r2SCAN+rVV10 on rescaled rev-vdW-DF2 geometries gives a substitutional Hf atom in the top layer of Ir(100) (remark: the same calculation in rev-vdW-DF2 missed its lab check on pure metals; the real surface reconstructs, unlike this one) a reaction energy ΔE for host + Hf(s) → Hf-substituted host + Ir(s) of -2.99 eV and a ΔE$_{seg}$ (this site minus the equivalent site at 3.8 Å depth) of -0.57 eV. r2SCAN+rVV10 on rescaled rev-vdW-DF2 geometries gives one Mo atom filling a single Al vacancy in the top atomic layer of the Al-terminated (110) facet of Al$_{3}$Ta (remark: the same calculation in rev-vdW-DF2 missed its lab check on pure metals) a reaction energy ΔE for host + Mo(s) → Mo-substituted host + Al(s) of 2.28 eV and a ΔE$_{seg}$ (this site minus the equivalent site at 5.3 Å depth) of 0.48 eV. BEEF-vdW on rescaled rev-vdW-DF2 geometries predicts that a substitutional As atom in the top layer of Cu(111) (remark: the same calculation in rev-vdW-DF2 missed its lab check on pure metals) has an energy change on replacing one copper atom with arsenic drawn from gaseous AsH$_{3}$ less 3/2 H$_{2}$, the removed atom going to solid copper of -1.38 eV and a ΔE$_{seg}$ (this site minus the equivalent site at 4.1 Å depth) of -0.94 eV. BEEF-vdW on rescaled rev-vdW-DF2 geometries gives one C atom filling a single Si vacancy in the top atomic layer of the Si-terminated (011) facet of IrSi (axes chosen so that b < a < c) (remark: the same calculation in rev-vdW-DF2 missed its lab check on pure metals) a ΔE$_{f}$(C_Si) vs. CH$_{4}$(g) − 2 H$_{2}$(g) and solid Si of 4.03 eV and a ΔE$_{seg}$ (this site minus the equivalent site at 4.5 Å depth) of -1.08 eV. RPBE on rescaled rev-vdW-DF2 geometries predicts that a single B-for-Si substitution in the surface plane of Ti$_{5}$Si$_{3}$(0001) with mixed Si/Ti termination (remark: the same calculation in rev-vdW-DF2 missed its lab check on pure metals) has an energy change on replacing one silicon atom with boron drawn from gaseous BH$_{3}$ less 3/2 H$_{2}$, the removed atom going to solid silicon of 0.41 eV and a ΔE$_{seg}$ (this site minus the equivalent site at 5.1 Å depth) of 0.01 eV. RPBE on rescaled rev-vdW-DF2 geometries gives substitutional Br at the Ni site 3.3 Å below the Ni/Si-terminated NiSi(010) surface (axes chosen so that b < a < c) (remark: the same calculation in rev-vdW-DF2 missed its lab check on pure metals; metastable, as a structure with a displaced host atom lies lower) an E$_{sub}$ (Br from HBr(g) − ½ H$_{2}$(g), Ni to FM bulk Ni) of 5.64 eV. RPBE on rescaled rev-vdW-DF2 geometries gives one Ge atom filling a single Zr vacancy 1.1 Å beneath the Si-terminated (021) facet of ZrSi$_{2}$ (axes c < a < b, Ge relaxes off the site) (remark: the same calculation in rev-vdW-DF2 missed its lab check on pure metals; metastable, as a structure with a displaced host atom lies lower) a reaction energy ΔE for host + Ge(s) → Ge-substituted host + Zr(s) of 3.32 eV. rev-vdW-DF2 gives substitutional Ag at the Si site 4.2 Å below the Ru/Si-terminated CsCl-type RuSi(110) surface (remark: this method missed its lab check on pure metals) a reaction energy ΔE for host + Ag(s) → Ag-substituted host + Si(s) of 2.85 eV. RPBE on rescaled rev-vdW-DF2 geometries gives substitutional Mo at the Ni site 0.2 Å below the Al/Ni-terminated NiAl(110) surface (remark: the same calculation in rev-vdW-DF2 missed its lab check on pure metals) a substitution energy ΔE$_{sub}$ (Mo source: solid Mo, Ni sink: bulk ferromagnetic Ni) of 1.71 eV and a ΔE$_{seg}$ (this site minus the equivalent site at 4.2 Å depth) of 0.08 eV. rev-vdW-DF2 predicts that a substitutional N atom in the top layer of W(100) (optimized geometry has N off its nominal site) (remark: this method missed its lab check on pure metals; metastable, as the impurity lies over 1 eV lower away from the site) has an energy change on replacing one tungsten atom with nitrogen drawn from gaseous NH$_{3}$ less 3/2 H$_{2}$, the removed atom going to solid tungsten of -0.39 eV and a ΔE$_{seg}$ (this site minus the equivalent site at 4.6 Å depth) of -3.16 eV. BEEF-vdW on rescaled rev-vdW-DF2 geometries predicts that substitutional Al at a site 5.2 Å below the Rh(110) surface (remark: the same calculation in rev-vdW-DF2 missed its lab check on pure metals; run without spin, though it may be magnetic) has a reaction energy ΔE for host + Al(s) → Al-substituted host + Rh(s) of -1.93 eV. RPBE on rescaled rev-vdW-DF2 geometries gives substitutional W at a site 4.6 Å below the Nb(110) surface (remark: the same calculation in rev-vdW-DF2 missed its lab check on pure metals) a reaction energy ΔE for host + W(s) → W-substituted host + Nb(s) of -0.10 eV. RPBE on rescaled rev-vdW-DF2 geometries gives substitutional Cu on the Si site 3.5 Å below the Ni-terminated δ-Ni$_{2}$Si(100) surface (axes chosen so that b < a < c) (remark: the same calculation in rev-vdW-DF2 missed its lab check on pure metals; the clean slab may be magnetic) a reaction energy ΔE for host + Cu(s) → Cu-substituted host + Si(s) of 1.63 eV. RPBE on rescaled rev-vdW-DF2 geometries predicts that a single O_Al defect 5.8 Å beneath the Al-terminated RuAl(100) surface (optimized geometry has O off its nominal site) (remark: the same calculation in rev-vdW-DF2 missed its lab check on pure metals) has an O-for-Al substitutional energy with μ(O) = E(H$_{2}$O, gas) − E(H$_{2}$, gas) and μ(Al) = E(solid Al) per atom of 5.17 eV. RPBE on rescaled rev-vdW-DF2 geometries predicts that Si-terminated MnP-type RhSi(011) with one Si atom replaced by Hf at a depth of 2.6 Å (axes chosen so that b < a < c) (remark: the same calculation in rev-vdW-DF2 missed its lab check on pure metals) has a reaction energy ΔE for host + Hf(s) → Hf-substituted host + Si(s) of 0.22 eV. r2SCAN predicts that Cu_Nb in a-Ni$_{60}$Nb$_{40}$ (unweighted average over sites) (remark: not checked against measurements; a learned potential made the glass; only 2 sites gave a value) has an energy of substitution with Cu and Nb chemical potentials taken from the bulk elements of 0.69 eV.